Simulation summary

According to LDA, a slab cut parallel to the (10-10) plane of Na3Bi (thickness of about 9 Å, with substitution of the outermost Na by K) has a WF of 1.7 eV. According to LDA, the (0001) Li3Ga2 surface (space group R-3m) (slab thickness = 4.6 Å) has a WF of 2.4 eV. According to r2SCAN, the (10-10) NiAs-type VP surface (slab thickness = 5.3 Å) has a WF of 5.0 eV. According to PBEsol, the (11-20) TaWN2 surface (space group P3m1) (slab thickness = 4.5 Å) has a WF of 3.5 eV. According to vdW-DF-cx, the (0001) C40 TaSi2 surface (slab thickness = 4.4 Å) has a WF of 4.5 eV. In the lab, TaSi2 (P6222) shows a work function of 4.71 eV (298 K). According to LDA, a nanosheet of α-TiCl3 (space group R-3) (1 monolayer) has a WF of 5.4 eV. At the optB86b-vdW level, the (11-20) surface of CoAg (space group P-6m2) (9.3 Å film) shows a WF of 4.5 eV. According to r2SCAN, the (100) surface of ZrTiGe2Si2 (space group C2) (8.7 Å film) has a WF of 4.0 eV. According to WC, the (110) surface of HfTaSi (space group Fmmm) (4.5 Å film) has a WF of 3.8 eV. At the r2SCAN+SOC level, the (11-20) surface of Nb2CSb MAX phase (space group P63/mmc) (6.6 Å film) shows a WF of 4.1 eV. At the TPSS level, N substituting for C in a sheet of C (1 in 32) (remark: doubtful) shows a WF of 3.3 eV. At the PBEsol level, the (11-20) WAlN2 surface (space group P3m1) (slab thickness = 8.9 Å) shows a WF of 3.7 eV. According to PBE, the (10-10) FePd surface (space group P63/mmc) (slab thickness = 4.6 Å) has a WF of 4.4 eV. According to RPBE, the (0 0 1) ZrSi2 surface (space group Fddd) (slab thickness = 8.9 Å) has a WF of 3.2 eV. In the lab, ZrSi2 (Cmcm) shows a work function of 3.95 eV. According to LDA, the (1 0 0) ZrCoH3 surface (space group Cmcm) (slab thickness = 3.5 Å) has a WF of 4.0 eV. At the PBEsol+D3(BJ) level, a nanosheet of Sb2GaP2As (space group Cm) (number of layers: 2) (remark: doubtful) shows a WF of 3.9 eV.